ZrCo3Si2 (C2/m, monoclinic), neutral vacant Si site (7-fold site), 36-site supercell by r²SCAN+rVV10 (remark: doubtful) → spin polarisation near the Fermi level -5.45 %, net spin moment of the cell 3.871 μB, largest spin moment on one atom 1.460 μB
TiAuAl (P63/mmc), (11-20) surface, 6.6 Å film by MGGAC → work function 4.76 eV
Ti4AuIn3 (P4/mmm) by PBEsol → lowest optical phonon at the zone centre (negative if imaginary) 57.30 cm⁻¹
LaB7C (P-6m2, hexagonal) by PBEsol → formation energy 0.45 eV per atom